MnCo3Ni3 [P6_3/m]
functional: PBEsol+DMFT
computed band gap: 0.00 eV

BaCaNi4Ge2 [P-6m2]
functional: r2SCAN
computed band gap: 0.00 eV

In2PAs [Cm], neutral antisite As on the P sublattice (site 1 of 2), 32-atom supercell, elemental reference states
functional: SevenNet-l3i5 (machine-learned potential)
E_f: 0.00 eV

NdZnAsO [P4/nmm]
functional: r2SCAN
average volume per atom: 18.2 A^3/atom

In5GaPSb5 [Cm], Mg-for-In substitution (site 1 of 5), 1-in-15 replacement
functional: PBEsol
energy of substitution: -0.01 eV

MgPb2S3(10-10) [P-3m1], 13.8 Å thick film
functional: HISS
remark: doubtful: it includes the strain energy of another functional's geometry
γ_surf: 0.40 J/m2

GeBi4Se7 [P-3m1], Sn-for-Bi substitution (site 2 of 2), 1-in-12 replacement
functional: HSE06
computed energy separation between the highest filled and lowest empty states: 0.321 eV
M_tot per cell: 1 μB
maximum atom-resolved spin moment: 0.213 μB

MgNiSn2(100) [Cmmm], 6.9 Å thick film
functional: LDA
remark: doubtful: it includes the strain energy of another functional's geometry
γ_surf: 0.93 J/m2

Fr3K2AgSb2 [R-3m]
functional: PBEsol
bulk modulus B: 16 GPa

Sb2SSeTe, two-dimensional crystal
functional: r2SCAN
remark: doubtful: the cell's symmetry or starting geometry may have kept it from a lower structure
cell length a: 4.089 angstrom
unit-cell edge length b: 21.11 angstrom
thickness t measured between outermost atomic centres: 7.322 angstrom

ScRhPtIn(100) [I-4m2], 10.7 Å thick film
functional: r²SCAN+D3(BJ)-ATM
remark: doubtful: it includes the strain energy of another functional's geometry
γ_surf: 1.79 J/m2

β-H2CoO2, two-dimensional crystal, 2 ML
functional: LDA
average DOS within approximately ±0.2 eV of the Fermi level: 0.873 states/eV per atom
spin polarisation of the electronic states near the Fermi level: -99.94 %
maximum atom-resolved spin moment: 2.550 μB

Fe3Ir8, (100) thin film, approx. thickness: 8 Å, orientation: {510} (parent cubic basis), substitution: Rh for outermost Ir
functional: r2SCAN
net magnetic moment μ: 1.00 μB per atom

La2Co2Ge2N(010) [C2/m], 3.9 Å thick film
functional: HSE06
average DOS within approximately ±0.2 eV of the Fermi level: 0.375 states/eV per atom

stibnite Sb2S3 [Pnma]
functional: rev-vdW-DF2
computed largest energy gap near the Fermi level: 1.241 eV
computed energy separation between the highest filled and lowest empty states: 1.241 eV
measured: band gap 1.62 eV

ZnCd3Hg2S6 [P1]
functional: PBEsol
vL (polycrystal): 3.909 km/s
polycrystalline transverse sound velocity: 1.807 km/s
elastic Debye temperature θD: 210.5 K